DFT-HSE06 predicts that Rb2Te (space group P4/nmm, No. 129) has a D_calc of 3.434 g/cc, a mean NN distance of 3.606 angstrom, a cell parameter a of 5.538 angstrom, a lattice parameter c of 9.413 angstrom and a mean distance between the Rb site and its first-shell neighbors of 4.080 angstrom. Experimentally, Rb2Te (phase not stated) has a density of 3.62 g/cm³ (pycnometric). DFT-HSE06 predicts that Cu8NiCo (space group P2/m, No. 10) has a DOS within ~0.2 eV of EF of 0.247 states/eV per atom, a spin polarization ratio near the Fermi energy of -13.97 % and a largest local spin magnetic moment μ_spin of 2.235 Bohr magnetons. PET-OMat-S (machine-learned potential) predicts that FeCa2O3 (space group Immm, No. 71) has a B0 of 87 GPa. DFT-PBEsol gives InNiPd (space group P4/nmm, No. 129) a formation enthalpy of -0.21 eV atom⁻¹. DFT-r2SCAN predicts that PbLaSbO6 (space group P312, No. 149) (5 GPa) has a volume per atom of 14.4 Å^3/atom. DFT-r2SCAN gives PbSn4Se5 (space group I4/m, No. 87) (4 GPa) a lowest optical phonon frequency at Γ (imaginary shown as negative) of 24.93 cm-1. SCAN+rVV10 predicts that TaSeS (space group P2/m, No. 10) (in the unit cell of PtSeS) has a DOS within ~0.4 eV of EF of 0.594 states/eV per atom. DFT-PBEsol gives Ba2SSe (space group R-3m) (on the lattice of Pb2SSe) a mean NN distance of 2.982 angstrom and a mean distance d_avg of the 6 nearest atoms from the Ba site of 3.001 angstrom.